wurtzite aluminum nitride, substitutional germanium impurity at the aluminum site paired with a substitutional oxygen impurity at the nitrogen site (GeAl–ON), charge +1, spin 1/2, about Cs symmetry, nucleus: Al with 1 O at 1.83 Å and 3 N at 1.86 to 1.89 Å, 3.29 Å from the atom with the most spin, mean of 2 alike; PBEsol on HSE06 geometries (remark: this charge is never the stable one; the isotropic part lacks core polarization); isotropic hyperfine parameter a for ²⁷Al: -3.25 MHz; ²⁷Al anisotropic hyperfine constant b (A∥ = a + 2b): 0.78 MHz